First-principles data

monoclinic HfO2 [P21/c], Au on Hf's site, net spin 0 μB at charge -1 and 1 μB at charge -2
functional: DD-r2SCAN
remark: such values missed their lab check
emission linewidth at 0 K for electron capture by the -1 charge state: 0.62 eV